According to PBEsol (partly with r2SCAN force constants) + T-matrix and Boltzmann transport, Pt_Ga in indium gallium zinc oxide (R3m, No. 160) (ordered model, neutral, 1 unpaired electron, 1e20 defects/cm³) (remark: the same calculation in r2SCAN missed its lab check; leaves out scattering by the defect's spin or reorientation; the real, disordered material conducts heat much less well) has a ⟨τph-def⁻¹⟩ at 0.5 THz (IFC perturbation only) of 0.095 ns⁻¹, a ⟨τph-def⁻¹⟩ at 1 THz (IFC perturbation only) of 2.0 ns⁻¹, a ⟨τph-def⁻¹⟩ at 1.5 THz (IFC perturbation only) of 21 ns⁻¹, a ⟨τph-def⁻¹⟩ at 2 THz (IFC perturbation only) of 93 ns⁻¹, a ⟨τph-def⁻¹⟩ at 3 THz (IFC perturbation only) of 53 ns⁻¹ and a ⟨τph-def⁻¹⟩ at 4 THz (IFC perturbation only) of 46 ns⁻¹.

At the HSE06 (partly with r2SCAN force constants) + T-matrix and Boltzmann transport level, Rh_Ga in monoclinic gallium oxide (octahedral Ga site, neutral, 1e20 defects/cm³) (remark: the same calculation in r2SCAN missed its lab check) shows a ⟨τph-def⁻¹⟩ at 1.5 THz (IFC perturbation only) of 0.44 ns⁻¹, a ⟨τph-def⁻¹⟩ at 2 THz (IFC perturbation only) of 1.6 ns⁻¹, a ⟨τph-def⁻¹⟩ at 3 THz (IFC perturbation only) of 5.2 ns⁻¹, a ⟨τph-def⁻¹⟩ at 4 THz (IFC perturbation only) of 24 ns⁻¹ and a ⟨τph-def⁻¹⟩ at 6 THz (IFC perturbation only) of 46 ns⁻¹.

At the HSE06 (partly with r2SCAN force constants) + T-matrix and Boltzmann transport level, Cr on B's site in zinc-blende BP (F-43m) (charge -1, no free-carrier scattering, 1e20 defects/cm³) (remark: the same calculation in r2SCAN missed its lab check on dopants that give free carriers; from a small supercell, whose images affect the defect strongly) shows a ⟨τph-def⁻¹⟩ at 1.5 THz (IFC perturbation only) of 0.088 ns⁻¹, a ⟨τph-def⁻¹⟩ at 2 THz (IFC perturbation only) of 0.28 ns⁻¹, a ⟨τph-def⁻¹⟩ at 3 THz (IFC perturbation only) of 1.5 ns⁻¹, a ⟨τph-def⁻¹⟩ at 4 THz (IFC perturbation only) of 5.4 ns⁻¹, a ⟨τph-def⁻¹⟩ at 6 THz (IFC perturbation only) of 63 ns⁻¹ and a ⟨τph-def⁻¹⟩ at 8 THz (IFC perturbation only) of 180 ns⁻¹.

At the r2SCAN + T-matrix and Boltzmann transport level, Y_B in cubic boron arsenide (F-43m, No. 216) (charge +2, Y relaxed off the site, no free-carrier scattering, 1e20 defects/cm³) (remark: this method missed its lab check on dopants that give free carriers; rough, as its electronic state depends on the k-points; sensitive to a small gap between the defect's levels) shows a ⟨τph-def⁻¹⟩ at 1.5 THz (IFC perturbation only) of 3.1 ns⁻¹, a ⟨τph-def⁻¹⟩ at 2 THz (IFC perturbation only) of 27 ns⁻¹, a ⟨τph-def⁻¹⟩ at 3 THz (IFC perturbation only) of 64 ns⁻¹, a ⟨τph-def⁻¹⟩ at 4 THz (IFC perturbation only) of 140 ns⁻¹, a ⟨τph-def⁻¹⟩ at 6 THz (IFC perturbation only) of 98 ns⁻¹ and a ⟨τph-def⁻¹⟩ at 8 THz (IFC perturbation only) of 100 ns⁻¹.

According to HSE06 (partly with r2SCAN force constants) + T-matrix and Boltzmann transport, Co_Ge in diamond-cubic germanium (Fd-3m, No. 227) (neutral, 1 unpaired electron, 1e20 defects/cm³) (remark: the same calculation in r2SCAN missed its lab check; leaves out scattering by the defect's spin or reorientation; from a small supercell, whose images affect the defect strongly) has a ⟨τph-def⁻¹⟩ at 0.5 THz (IFC perturbation only) of 0.18 ns⁻¹, a ⟨τph-def⁻¹⟩ at 1 THz (IFC perturbation only) of 4.1 ns⁻¹, a ⟨τph-def⁻¹⟩ at 1.5 THz (IFC perturbation only) of 65 ns⁻¹, a ⟨τph-def⁻¹⟩ at 2 THz (IFC perturbation only) of 66 ns⁻¹, a ⟨τph-def⁻¹⟩ at 3 THz (IFC perturbation only) of 61 ns⁻¹ and a ⟨τph-def⁻¹⟩ at 4 THz (IFC perturbation only) of 32 ns⁻¹.

According to r2SCAN + T-matrix and Boltzmann transport, Na_i in bixbyite indium oxide (charge +1, no free-carrier scattering, 1e20 defects/cm³) (remark: this method missed its lab check on dopants that give free carriers; the defect's scattering is probably a little low) has a ⟨τph-def⁻¹⟩ at 0.5 THz (IFC perturbation only) of 0.014 ns⁻¹, a ⟨τph-def⁻¹⟩ at 1 THz (IFC perturbation only) of 0.25 ns⁻¹, a ⟨τph-def⁻¹⟩ at 1.5 THz (IFC perturbation only) of 1.5 ns⁻¹, a ⟨τph-def⁻¹⟩ at 2 THz (IFC perturbation only) of 6.0 ns⁻¹, a ⟨τph-def⁻¹⟩ at 3 THz (IFC perturbation only) of 46 ns⁻¹ and a ⟨τph-def⁻¹⟩ at 4 THz (IFC perturbation only) of 66 ns⁻¹.

At the HSE06 (partly with r2SCAN force constants) + T-matrix and Boltzmann transport level, Pt_Al in sapphire (alumina) (charge -3, Pt relaxed off the site, no free-carrier scattering, 1e20 defects/cm³) (remark: the same calculation in r2SCAN missed its lab check on dopants that give free carriers; the defect's scattering is probably a little low) shows a ⟨τph-def⁻¹⟩ at 2 THz (IFC perturbation only) of 8.2 ns⁻¹, a ⟨τph-def⁻¹⟩ at 3 THz (IFC perturbation only) of 50 ns⁻¹, a ⟨τph-def⁻¹⟩ at 4 THz (IFC perturbation only) of 200 ns⁻¹, a ⟨τph-def⁻¹⟩ at 6 THz (IFC perturbation only) of 380 ns⁻¹, a ⟨τph-def⁻¹⟩ at 8 THz (IFC perturbation only) of 290 ns⁻¹ and a ⟨τph-def⁻¹⟩ at 12 THz (IFC perturbation only) of 300 ns⁻¹.

At the HSE06 (partly with r2SCAN force constants) + T-matrix and Boltzmann transport level, Zn_i in beta-silicon nitride (P6_3/m, No. 176) (neutral, 1e20 defects/cm³) (remark: the same calculation in r2SCAN missed its lab check; this method makes the pure crystal's conductivity far too high; rough, as an atom is too loosely held to be harmonic) shows a ⟨τph-def⁻¹⟩ at 2 THz (IFC perturbation only) of 0.81 ns⁻¹, a ⟨τph-def⁻¹⟩ at 3 THz (IFC perturbation only) of 19 ns⁻¹, a ⟨τph-def⁻¹⟩ at 4 THz (IFC perturbation only) of 24 ns⁻¹, a ⟨τph-def⁻¹⟩ at 6 THz (IFC perturbation only) of 47 ns⁻¹, a ⟨τph-def⁻¹⟩ at 8 THz (IFC perturbation only) of 80 ns⁻¹ and a ⟨τph-def⁻¹⟩ at 12 THz (IFC perturbation only) of 130 ns⁻¹.